Computed values

compound & space group & system & functional & remark & result \\
\hline
non-crystalline In–Ga–Zn oxide with [In]:[Ga]:[Zn] = 1:3:6 & - & Zn atom (bonded to 4 O; 3.52 Å from the defect) at an O vacancy holding one H (charge +1; as H on metal; the missing O was bonded to 1 Ga and 3 Zn; nearest metals Zn at 1.7 Å, Zn at 2.1 Å, Ga at 2.7 Å, Zn at 2.7 Å and Ga at 3.5 Å) & DFT-r2SCAN & not checked against measurements; a learned potential made the glass; without the cell's charged background, about 0.2 eV higher per unit of positive charge; with the core hole its sign may differ & initial-state Zn 1s core-level binding energy shift relative to the Zn average in the defect-free film 0.01 eV; initial-state chemical shift of the Zn 1s XPS binding energy from the same atom's defect-free value 0.01 eV \\
non-crystalline In–Ga–Zn oxide with [In]:[Ga]:[Zn] = 3:2:1 & - & O atom (bonded to 2 In and 2 Zn; 3.68 Å from the defect) at an O vacancy (charge +2; the missing O was bonded to 2 In, 1 Ga and 1 Zn; nearest metals Ga at 2.0 Å, In at 2.1 Å, Zn at 2.2 Å, In at 2.2 Å and In at 3.4 Å) & DFT-r2SCAN & not checked against measurements; a learned potential made the glass; without the cell's charged background, about 0.2 eV higher per unit of positive charge; with the core hole its sign may differ & initial-state O 1s core-level binding energy shift relative to the O average in the defect-free film 0.28 eV; initial-state chemical shift of the O 1s XPS binding energy from the same atom's defect-free value 0.23 eV \\
lone Co adatom on two epitaxial Ru monolayers strained to the in-plane lattice of the underlying Pt(111) & - & - & r2SCAN+rVV10 & this method missed its lab check on metal adatoms; the added element's arrangement is assumed & energy change on adsorbing an isolated atom on the surface (negative if bound) -3.974 eV \\
oxidative reaction of H$_2$O$_2$ with the Si–H bond of the silicon model cluster SiH(SiH$_3$)$_2$–H in aqueous medium & - & 6 further explicit waters, etchant at 1 mol/L, an alternative to the lowest path found, one-step oxidation & PBE0-D3(BJ)/SMD//B3LYP-D4 & this method missed its lab check & activation free energy at 25 °C (largest rise from the reactants or any earlier minimum) 131.5 kJ/mol \\
P substituting for Zr in amorphous ZrB$_2$ & - & mean over sites & RPBE on r2SCAN geometries & not checked against measurements; a learned potential made the glass; some hops differ from the host atom's; sites were chosen for an easy hop of the host's atom & impurity–vacancy binding energy with a neighboring V_Zr (positive values mean attraction) 0.36 eV; difference in vacancy-mediated diffusion activation energy from Zr self-diffusion, taken as barrier difference less vacancy binding energy -1.13 eV \\
tetragonal germanium dioxide & - & S-for-O substitution adjacent to a vacant O site ($\mathrm{S_{O}}$–$\mathrm{Va_{O}}$), in the lowest form on its migration path & DFT-PBEsol & a rival form or path lies close; not checked against measurements & relaxation volume at charge +2, Fermi level at the top of the valence band 14.8 Å3; relaxation volume in charge state +2 with the Fermi level at the conduction band minimum 31.3 Å3 \\
tungsten disilicide & #139 & Fe interstitial ($\mathrm{Fe_{i}}$) & RPBE on r2SCAN geometries & not checked against measurements; may not be converged with the cell's size & heat of solution of Fe from bulk iron 3.12 eV \\
the aqueous conversion of [Zn(C3H4N2)2(OH)(H2O)2]⁺ (trigonal bipyramidal, singlet, ligand bound by 2 ring N, protonated at ring N ×2) to [Zn(C3H3N2)(C3H4N2)(H2O)3]⁺ (trigonal bipyramidal, singlet, ligand bound by 2 ring N, protonated at ring N) & - & balanced by liquid water; ligand, in any protonation state: pyrazole & r2SCAN-D4/SMD//B3LYP-D4 with no outer waters & not checked against measurements & standard free energy change ΔG° at 25 °C -0.3 kJ/mol \\
gas-phase reaction of Zr(N(CH$_3$)$_2$)4 with SiH$_4$ to form Zr(N(CH$_3$)$_2$)3(SiH$_3$) and HN(CH$_3$)$_2$ & - & - & ωB97M-V//ωB97X-D3(BJ) & - & κ$_{Eckart}$ (highest TS, 100 °C) 3.4; κ$_{Eckart}$ (highest TS, 200 °C) 2.1; κ$_{Eckart}$ (highest TS, 300 °C) 1.7; κ$_{Eckart}$ (highest TS, 400 °C) 1.4 \\
non-crystalline In–Ga–Zn oxide with [In]:[Ga]:[Zn] = 1:4:1 & - & O atom (bonded to 2 In and 2 Ga at 1.87 to 2.44 Å), defect-free, quenched sample 6 & r2SCAN with semicore states & such values missed their lab check; a learned potential made the glass & ¹⁷O C_Q 3.03 MHz \\
hydroxylated monoclinic HfO$_2$($\bar{1}$11) with terminal and bridging OH densities of 2.3 and 2.3 nm⁻² respectively & - & band of the antisymmetric C-F stretch of CF bonded to C and two F (the lower in wavenumber of 2 such; one mode per cell) at the reacting site after the step OH* + CF3COOH → O2CCF3* + H2O, 1.3 nm² cell & rev-vdW-DF2 & not checked against measurements; the product may have lower forms & out-of-plane IR intensity per cell 3.8 km/mol \\
reaction Mo((CH3)3CN)2(N(CH3)2)2* → Mo((CH3)3CN)2(CH3NCH2)(N(CH3)2)* + H* on Si-terminated tetragonal MoSi2(112) precovered with 1.8 (CH3)3CN per nm² & - & 1.65 nm² cell & harmonic transition-state theory on r2SCAN+rVV10//rev-vdW-DF2 & the same calculation in rev-vdW-DF2 missed its lab check on clean surfaces' barriers; the barrier may be far too high, as the path may not begin at the reactant's lowest pose; the surface itself rearranges; only an estimate, as no saddle converged; may be too fast, as any rise to the separated fragments isn't counted & log10 of the reactive sticking coefficient at 300 °C, neglecting site blocking by the layer -1.7 \\
amorphous In-Ga-O with In:Ga = 1:5 & - & O atom (bonded to 3 Ga; 3.00 Å from the defect) at interstitial H (charge +1; as a hydroxyl; nearest metals Ga at 2.4 Å, Ga at 2.5 Å, Ga at 2.6 Å, Ga at 3.0 Å and Ga at 3.4 Å) & DFT-r2SCAN & not checked against measurements; a learned potential made the glass; without the cell's charged background, about 0.2 eV higher per unit of positive charge; with the core hole its sign may differ & initial-state O 1s core-level binding energy shift relative to the O average in the defect-free film -0.31 eV; initial-state chemical shift of the O 1s XPS binding energy from the same atom's defect-free value 0.09 eV \\
gas-phase oxidative addition Rh(EtCp) + SiHCl3 → RhH(SiCl3)(EtCp) & - & - & r2SCAN-D4//ωB97X-D3(BJ) & the same calculation in ωB97M-V missed its lab check on transition metals' reaction enthalpies; an atom bridges the metal and another atom in the product & enthalpy change from reactants to products at 298 K -260.9 kJ/mol \\
gaseous Y(NH2)(OiPr)2 & - & name: amidodiisopropoxoyttrium & B2GP-PLYP-D3(BJ)//ωB97X-D3(BJ) & not checked against measurements & VIE 8.60 eV; adiabatic ionization energy 7.86 eV; vertical EA 0.17 eV; adiabatic electron affinity (EA_a) 0.40 eV; anion vertical detachment energy 0.60 eV \\
Ta(NtBu)(NEt2)3 adsorbed on Ge(100)-(2×1), with one H on each dimer atom & - & coverage 0.39 per nm², intact & rev-vdW-DF2//r2SCAN+rVV10 & not checked against measurements & adsorption energy, defined as E(adsorbate/surface) − E(surface) − E(free adsorbate) -0.73 eV \\